DFT results

## Bi3 Ca3 Pt2 in Cmcm
r²SCAN+rVV10 results
absorption of a small sphere in water (400 to 700 nm): 15 μm²/μm³
absorption of a small sphere in water (700 to 1350 nm): 6.1 μm²/μm³

## Hf1 Nb4 Ti1 in P-1
DFT-r2SCAN results
absorption of a small sphere in water (400 to 700 nm): 15 μm²/μm³
absorption of a small sphere in water (700 to 1350 nm): 3.3 μm²/μm³